formation of Ru(CH$_3$C(O)CHC(CH$_2$)O)(acac)* and OH* from Ru(acac)2* and O* on Ru(0001), acac: acetylacetonate / rev-vdW-DF2 (remark: this method puts whole depositions too far uphill) / reaction energy for separately adsorbed reactants and products 0.06 eV
bimolecular surface reaction of MoOF$_4$ and AlH$_2$ adsorbates to MoOF$_3$ and AlH$_2$F adsorbates on the (110) face of molybdenum / optB88-vdW//rev-vdW-DF2 (remark: this method puts whole depositions too far uphill) / reaction energy for separately adsorbed reactants and products -1.38 eV